DFT results

Mo2Mn3Si [P6_3/mmc, hexagonal] by r²SCAN → formation energy -0.15 eV per atom
LaPdAgGe2 [I-4m2, tetragonal] by r²SCAN → formation energy -0.69 eV per atom
BaAgCr2O8 [P-1] by r²SCAN → formation energy -1.87 eV per atom
CuGaO2 [I-42d] by r²SCAN → formation energy -1.33 eV per atom
BaSmFe2O5 [P4/mmm, tetragonal] by r2SCAN+U → formation energy -2.58 eV per atom
IrPtZnGa [F-43m, cubic] by r²SCAN → formation energy -0.46 eV per atom
FePt9Zn2 [P4/mmm, tetragonal] by r²SCAN → formation energy -0.35 eV per atom
Sr2Rh3PtSb4 [P-4m2] by r²SCAN → formation energy -0.79 eV per atom
Hf2ZrTiN [P4/mmm] by r²SCAN → formation energy -0.78 eV per atom
BaPt5Si2 [Immm, orthorhombic] by r²SCAN → formation energy -0.82 eV per atom
CsK4CuSb2 [R-3m, rhombohedral] by r2SCAN+rVV10 → formation energy -0.50 eV per atom
NaAgGaF6 [P4_2nm, tetragonal] by r²SCAN → formation energy -2.39 eV per atom
VZn5 [Cmmm, orthorhombic] by r²SCAN → formation energy -0.05 eV per atom
Fe2Co3Ir2 [C2/m, monoclinic] by r²SCAN → formation energy 0.00 eV per atom
Ba2Pd3As [Pmm2, orthorhombic] by r²SCAN → formation energy -0.76 eV per atom
Fr2LiAlP2 [Ibam] by r2SCAN+rVV10 → formation energy -0.74 eV per atom
InSnSe [I4/mmm, tetragonal] by r2SCAN+rVV10 → formation energy -0.37 eV per atom
Sc2Pd4Al3 [Cmce, orthorhombic] by r²SCAN → formation energy -0.90 eV per atom
YMnC2 [Cmcm, orthorhombic] by r²SCAN → formation energy -0.35 eV per atom
Mn4GaAl3 [Pmmm, orthorhombic] by r²SCAN → formation energy -0.30 eV per atom
MgV2Ni9 [P4/mmm] by r²SCAN → formation energy -0.18 eV per atom
TlNbF6 [R-3, rhombohedral] by r²SCAN → formation energy -3.07 eV per atom
CrIrSbO6 [P4_2nm, tetragonal] by r2SCAN+U → formation energy -1.65 eV per atom
Ni4AmO8 [C2/m] by r2SCAN+U → formation energy -1.38 eV per atom